First-principles data

Q: What does HISS + transition-state theory with r2SCAN prefactors give for oxygen vacancy in amorphous gallium–zinc oxide (Ga:Zn atomic ratio 5:1) (simulation cell of 174 atoms, sample ID 1) (remark: a learned potential made the glass; not checked against measurements; corrected for the glass's own relaxation; a lower path may be missing)?
A: The log10 D (cm²/s) at 100 °C, E$_{F}$ at the CBM, with trapping in charge state 0 is -42.6, the log10 D (cm²/s) at 200 °C, E$_{F}$ at the CBM, with trapping in charge state 0 is -33.9, the log10 D (cm²/s) at 300 °C, E$_{F}$ at the CBM, with trapping in charge state 0 is -28.3 and the log10 D (cm²/s) at 400 °C, E$_{F}$ at the CBM, with trapping in charge state 0 is -24.3.

Q: What does HSE06 (relaxed in HSE06) + transition-state theory with r2SCAN prefactors give for H interstitial in 1:1:1 (In:Ga:Mg) amorphous In-Ga-Mg oxide (simulation cell of 154 atoms, sample ID 1) (remark: a learned potential made the glass; the activation energy is too high, to judge by measurements on In-Ga-Zn oxides; corrected for the glass's own relaxation)?
A: The lg(D / cm² s⁻¹) at 100 °C for q = +1 is -18.7, the lg(D / cm² s⁻¹) at 200 °C for q = +1 is -14.9, the lg(D / cm² s⁻¹) at 300 °C for q = +1 is -12.4 and the lg(D / cm² s⁻¹) at 400 °C for q = +1 is -10.7.

Q: What does HSE06 + transition-state theory with r2SCAN prefactors give for hydrogen interstitial defect in a-In-Ga-O, In/Ga = 1/2 (simulation cell of 180 atoms, sample ID 2) (remark: a learned potential made the glass; the activation energy is too high, to judge by measurements)?
A: The lg(D / cm² s⁻¹) at 100 °C for q = +1 is -16.8, the lg(D / cm² s⁻¹) at 200 °C for q = +1 is -13.6, the lg(D / cm² s⁻¹) at 300 °C for q = +1 is -11.6 and the lg(D / cm² s⁻¹) at 400 °C for q = +1 is -10.2.

Task: estimate the HSE06 + transition-state theory with r2SCAN prefactors result for H interstitial in 10:1:1 (In:Ga:Zn) amorphous In-Ga-Zn oxide (simulation cell of 177 atoms, sample ID 2) (remark: a learned potential made the glass; the activation energy is too high, to judge by measurements).
Answer: lg(D / cm² s⁻¹) at 100 °C for q = +1 -19.6, lg(D / cm² s⁻¹) at 200 °C for q = +1 -15.7, lg(D / cm² s⁻¹) at 300 °C for q = +1 -13.2 and lg(D / cm² s⁻¹) at 400 °C for q = +1 -11.4

Task: estimate the r2SCAN + transition-state theory result for H interstitial in 2:1:2 (In:Ga:Zn) amorphous In-Ga-Zn oxide (simulation cell of 161 atoms, sample ID 2) (remark: a learned potential made the glass; the activation energy is too high, to judge by measurements).
Answer: lg(D / cm² s⁻¹) at 100 °C for q = +1 -19.4, lg(D / cm² s⁻¹) at 200 °C for q = +1 -15.4, lg(D / cm² s⁻¹) at 300 °C for q = +1 -12.9 and lg(D / cm² s⁻¹) at 400 °C for q = +1 -11.1

Q: What does DD-PBE0 + transition-state theory with r2SCAN prefactors give for interstitial H in amorphous In-Sn-Zn oxide (In:Sn:Zn = 4:1:1) (150-atom sample no. 3) (remark: a learned potential made the glass; the activation energy is too high, to judge by measurements on In-Ga-Zn oxides)?
A: The lg(D / cm² s⁻¹) at 100 °C for q = +1 is -17.5, the lg(D / cm² s⁻¹) at 200 °C for q = +1 is -13.9, the lg(D / cm² s⁻¹) at 300 °C for q = +1 is -11.7 and the lg(D / cm² s⁻¹) at 400 °C for q = +1 is -10.1.

Task: estimate the HISS + transition-state theory with r2SCAN prefactors result for hydrogen interstitial defect in a-Ga-Zn-O, Ga/Zn = 1/2 (sample-averaged) (remark: a learned potential made the glass; the activation energy is too high, to judge by measurements).
Answer: lg(D / cm² s⁻¹) at 100 °C for q = +1 -20.4, lg(D / cm² s⁻¹) at 200 °C for q = +1 -16.4, lg(D / cm² s⁻¹) at 300 °C for q = +1 -13.7 and lg(D / cm² s⁻¹) at 400 °C for q = +1 -11.9

Task: estimate the HISS + transition-state theory with r2SCAN prefactors result for hydrogen interstitial defect in a-In-Hf-O, In/Hf = 5/1 (simulation cell of 155 atoms, sample ID 4) (remark: a learned potential made the glass; the activation energy is too high, to judge by measurements on In-Ga-Zn oxides).
Answer: lg(D / cm² s⁻¹) at 100 °C for q = +1 -20.5, lg(D / cm² s⁻¹) at 200 °C for q = +1 -16.4, lg(D / cm² s⁻¹) at 300 °C for q = +1 -13.7 and lg(D / cm² s⁻¹) at 400 °C for q = +1 -11.7

Q: What does HISS + transition-state theory with r2SCAN prefactors give for oxygen vacancy in amorphous indium–gallium oxide (In:Ga atomic ratio 3:1) (simulation cell of 180 atoms, sample ID 3) (remark: a learned potential made the glass; not checked against measurements)?
A: The log10 D (cm²/s) at 100 °C, E$_{F}$ at the CBM, with trapping in charge state 0 is -19.8.

Q: What does HSE06 (relaxed in HSE06) + transition-state theory with r2SCAN prefactors give for hydrogen interstitial defect in a-Sn-Zn-O, Sn/Zn = 1/2 (simulation cell of 154 atoms, sample ID 4) (remark: a learned potential made the glass; the activation energy is too high, to judge by measurements on In-Ga-Zn oxides)?
A: The lg(D / cm² s⁻¹) at 100 °C for q = +1 is -15.8, the lg(D / cm² s⁻¹) at 200 °C for q = +1 is -12.9, the lg(D / cm² s⁻¹) at 300 °C for q = +1 is -11.1 and the lg(D / cm² s⁻¹) at 400 °C for q = +1 is -9.8.

Q: What does HISS + transition-state theory with r2SCAN prefactors give for an O vacancy in amorphous In-Ga oxide (In:Ga = 1:1) (180-atom sample no. 4) (remark: a learned potential made the glass; not checked against measurements; corrected for the glass's own relaxation)?
A: The lg(D / cm² s⁻¹) at 100 °C for q = +2 is -27.8, the lg(D / cm² s⁻¹) at 200 °C for q = +2 is -21.8 and the lg(D / cm² s⁻¹) at 300 °C for q = +2 is -17.9.

Q: What does DD-PBE0 + transition-state theory with r2SCAN prefactors give for hydrogen interstitial defect in a-Ga-Zn-O, Ga/Zn = 1/1 (simulation cell of 162 atoms, sample ID 5) (remark: a learned potential made the glass; the activation energy is too high, to judge by measurements)?
A: The log10 D (cm²/s) at 100 °C, E$_{F}$ at the CBM, with trapping in charge state -1 is -26.3, the log10 D (cm²/s) at 200 °C, E$_{F}$ at the CBM, with trapping in charge state -1 is -20.8, the log10 D (cm²/s) at 300 °C, E$_{F}$ at the CBM, with trapping in charge state -1 is -17.2 and the log10 D (cm²/s) at 400 °C, E$_{F}$ at the CBM, with trapping in charge state -1 is -14.6.

Task: estimate the HSE06 + transition-state theory with r2SCAN prefactors result for oxygen vacancy in amorphous indium–zinc oxide (In:Zn atomic ratio 1:2) (simulation cell of 156 atoms, sample ID 5) (remark: a learned potential made the glass; not checked against measurements; corrected for the glass's own relaxation).
Answer: lg(D / cm² s⁻¹) at 100 °C for q = +2 -19.9, lg(D / cm² s⁻¹) at 200 °C for q = +2 -15.7, lg(D / cm² s⁻¹) at 300 °C for q = +2 -12.9 and lg(D / cm² s⁻¹) at 400 °C for q = +2 -11.0

Q: What does HSE06 + transition-state theory with r2SCAN prefactors give for H interstitial in 3:1:2 (In:Hf:Zn) amorphous In-Hf-Zn oxide (sample-averaged) (remark: a learned potential made the glass; the activation energy is too high, to judge by measurements on In-Ga-Zn oxides)?
A: The log10 D (cm²/s) at 100 °C, E$_{F}$ at the CBM, with trapping in charge state -1 is -18.7, the log10 D (cm²/s) at 200 °C, E$_{F}$ at the CBM, with trapping in charge state -1 is -15.0, the log10 D (cm²/s) at 300 °C, E$_{F}$ at the CBM, with trapping in charge state -1 is -12.7 and the log10 D (cm²/s) at 400 °C, E$_{F}$ at the CBM, with trapping in charge state -1 is -11.1.

Task: estimate the HSE06 + transition-state theory with r2SCAN prefactors result for interstitial H in amorphous Ga2O3 (mean over samples) (remark: a learned potential made the glass; the activation energy is too high, to judge by measurements).
Answer: lg(D / cm² s⁻¹) at 100 °C for q = +1 -18.2, lg(D / cm² s⁻¹) at 200 °C for q = +1 -14.7, lg(D / cm² s⁻¹) at 300 °C for q = +1 -12.4 and lg(D / cm² s⁻¹) at 400 °C for q = +1 -10.8

Task: estimate the DD-PBE0 + transition-state theory with r2SCAN prefactors result for interstitial H in amorphous Ga-Zn oxide (Ga:Zn = 2:1) (mean over samples) (remark: a learned potential made the glass; the activation energy is too high, to judge by measurements).
Answer: lg(D / cm² s⁻¹) at 100 °C for q = +1 -17.9 and lg(D / cm² s⁻¹) at 200 °C for q = +1 -14.4

Task: estimate the HSE06 (relaxed in HSE06) + transition-state theory with r2SCAN prefactors result for H interstitial in 3:1:2 (In:W:Zn) amorphous In-W-Zn oxide (simulation cell of 155 atoms, sample ID 1) (remark: a learned potential made the glass; the activation energy is too high, to judge by measurements on In-Ga-Zn oxides).
Answer: lg(D / cm² s⁻¹) at 100 °C for q = +1 -15.5, lg(D / cm² s⁻¹) at 200 °C for q = +1 -12.6, lg(D / cm² s⁻¹) at 300 °C for q = +1 -10.7 and lg(D / cm² s⁻¹) at 400 °C for q = +1 -9.5

Task: estimate the DD-PBE0 + transition-state theory with r2SCAN prefactors result for interstitial H in amorphous In-Ga-Sn oxide (In:Ga:Sn = 4:1:1) (155-atom sample no. 4) (remark: a learned potential made the glass; the activation energy is too high, to judge by measurements on In-Ga-Zn oxides).
Answer: lg(D / cm² s⁻¹) at 100 °C for q = +1 -21.1, lg(D / cm² s⁻¹) at 200 °C for q = +1 -16.8, lg(D / cm² s⁻¹) at 300 °C for q = +1 -14.0 and lg(D / cm² s⁻¹) at 400 °C for q = +1 -12.0

Task: estimate the r2SCAN + transition-state theory result for H interstitial in 4:1:1 (In:Ga:Zn) amorphous In-Ga-Zn oxide (sample-averaged) (remark: a learned potential made the glass; the activation energy is too high, to judge by measurements).
Answer: log10 D (cm²/s) at 100 °C, E$_{F}$ at the CBM, with trapping in charge state -1 -17.8, log10 D (cm²/s) at 200 °C, E$_{F}$ at the CBM, with trapping in charge state -1 -14.4, log10 D (cm²/s) at 300 °C, E$_{F}$ at the CBM, with trapping in charge state -1 -12.2 and log10 D (cm²/s) at 400 °C, E$_{F}$ at the CBM, with trapping in charge state -1 -10.6

Task: estimate the HSE06 + transition-state theory with r2SCAN prefactors result for hydrogen interstitial defect in a-In-W-O, In/W = 5/1 (simulation cell of 165 atoms, sample ID 1) (remark: a learned potential made the glass; the activation energy is too high, to judge by measurements on In-Ga-Zn oxides).
Answer: log10 D (cm²/s) at 100 °C, E$_{F}$ at the CBM, with trapping in charge state -1 -19.0, log10 D (cm²/s) at 200 °C, E$_{F}$ at the CBM, with trapping in charge state -1 -15.3, log10 D (cm²/s) at 300 °C, E$_{F}$ at the CBM, with trapping in charge state -1 -12.8 and log10 D (cm²/s) at 400 °C, E$_{F}$ at the CBM, with trapping in charge state -1 -11.1

Q: What does HSE06 + transition-state theory with r2SCAN prefactors give for V_O in amorphous In-Ga-Zn-O (In:Ga:Zn = 3:1:1 at. ratio) (sample-averaged) (remark: a learned potential made the glass; not checked against measurements)?
A: The lg(D / cm² s⁻¹) at 100 °C for q = +2 is -19.7.